Simulation summary

According to LAK on r2SCAN geometries, an O atom (bonded to 1 In, 1 Ga and 1 Zn; 3.08 Å from the defect) at an O vacancy (charge +2; the missing O was bonded to 2 In and 2 Ga; nearest metals Ga at 2.0 Å, Ga at 2.3 Å, In at 2.5 Å, In at 2.5 Å and Ga at 3.0 Å) in a-InGaZnO4 (cooling rate 3 K/ps) (remark: such values missed their lab check; a learned potential made the glass) has a ¹⁷O NMR quadrupolar coupling parameter C_Q of 4.76 MHz.